DFT results

hexagonal Pd$_{2}$Ge | r2SCAN | magnetic moment 0.00 μB per atom
Nb$_{5}$Si$_{2}$S$_{4}$ in I4/mcm | r2SCAN | shear modulus 26 GPa | Young's modulus 66 GPa
Cs12Ag5CuSnTa5Te20Se4 in F222, neutral Ag vacancy | r2SCAN+rVV10 | change of the net moment by a vacancy 0.74 μB
La$_{2}$Y$_{7}$HgN$_{9}$ in P4/mmm | r2SCAN | magnetic moment 0.00 μB per atom